chalcopyrite ZnSnP₂ (I4̄2d), Zr_Sn, 1 in 8 / HSE06 / calculated widest gap near the Fermi level: 1.702 eV / calculated gap between filled and empty levels: 1.702 eV [experiment: undoped ZnSnP2 (I-42d): band gap = 1.66 eV]
Y5PtAu4 (P4/mmm), (101) surface, 10.4 Å film / HSE06 / work function: 3.5 eV
HfSnS₂Te₂ (P3̄m1), v_Sn⁰, 24-atom cell / rVV10 / density of states within about 0.4 eV of the Fermi level: 0.284 states/eV per atom
Mn₆GeGa (Amm2) / MS-PBEl / magnetic moment: 1.4 μB/atom
HfFe₂Ge (Fm3̄m), (110) facet, 16.7 Å film / PBEsol (remark: doubtful) / magnetic moment: 0.1 μB/atom
Zr₂Rh₃Si (R3̄m), Si_Rh⁰, 24-atom cell, from the pure elements / HSE06 (remark: doubtful: it includes the strain energy of another functional's geometry) / formation energy: 0.7 eV
TaW2S6 (Cm) / rVV10 / density of states within about 0.4 eV of the Fermi level: 0.309 states/eV per atom
Mg₃Au₂In₃Ge (Cm) / PBEsol (remark: doubtful: the cell and its end members may not have kept one structure) / energy of mixing from Mg3Au2Ge4 and Mg3Au2In4 in the C2/m structure: 8.644 meV/atom
CdSb2O6 (P-31m), As substituting for Sb, 1 in 6 / vdW-DF (remark: doubtful: it includes the strain energy of another functional's geometry) / substitution energy: 0.9 eV
Ti4Co5Cu (P4/mmm) / PBEsol / formation energy: -0.3 eV/atom
Nb₄NiAs (P4/mcc) / HSE06 / calculated band gap: 0.0 eV
α-TiCl₃, two-dimensional structure, 2 layers / r²SCAN+D3(BJ) (remark: doubtful: the cells may be in different spin or electronic states, so their differences needn't come from the stated change) / largest spin moment on one atom: 0.880 μB